Simulation summary

We ran r2SCAN on V₆AlAs (Pm3̄, No. 200) and found that its compression modulus is 186 GPa. We ran r2SCAN+rVV10 on Cs2Y2USe6 (C2/m) and found that its total magnetic moment per atom is 0.0 μB per atom. We ran HSE06 on YAlH₆ (R3̄m, No. 166) and found that its calculated smallest valence-to-conduction band separation at the same k-point is 3.77 eV and its calculated fundamental gap including spin–orbit effects is 3.07 eV. When Li4AlCr3O8 (P-1) is calculated with HSE06, the calculated band-gap energy is 5.2 eV.